Formula & Space group & Case & Functional & Remark & Result \\
\hline
alpha-quartz SiO₂ & P3₂21, No. 154 & nitrogen–magnesium defect pair (N_O–Mg_Si), charge +2, C1 symmetry & RPBE at r²SCAN's lattice & - & smallest bond length r(N–O) at the defect centre 1.274 angstrom \\
Ce-alloyed polar Pca2₁ HfO₂ with Ce on 6.25% of cation sites & - & (111) film at -1% biaxial strain, one quasi-random Hf30Ce2O64 cell, single domain, axis 1 the long one and 3 along the polarization as counted from fluorite & LDA & not checked against measurements & stiffness coefficient C11 434 GPa; stiffness coefficient C22 418 GPa; stiffness coefficient C33 398 GPa; stiffness coefficient C23 149 GPa; stiffness coefficient C13 147 GPa; stiffness coefficient C12 184 GPa \\
amorphous InGaZnO4 of low density (5.53 g/cm³) & - & O atom (bonded to 4 In; 3.42 Å from the defect) at an O vacancy holding two H (charge +2; as one H on metal and a hydroxyl; the missing O was bonded to 2 In and 2 Zn; nearest metals In at 1.9 Å, In at 2.1 Å, Zn at 2.4 Å, Zn at 3.1 Å and Ga at 3.6 Å) & r2SCAN & such values missed their lab check; a learned potential made the glass & ¹⁷O QCC (C_Q) 1.73 MHz; ηQ 0.48 \\
dissociation of adsorbed C₂H₆ into 2 adsorbed CH₃ on the Hf/N-terminated HfN(100) surface & - & - & optB88-vdW//rev-vdW-DF2 & the same calculation in rev-vdW-DF2 missed its lab check; the program warned about an electronic state & forward activation barrier from the adsorbed reactant 2.18 eV; Ea,app (from the gas-phase reactant) 1.82 eV \\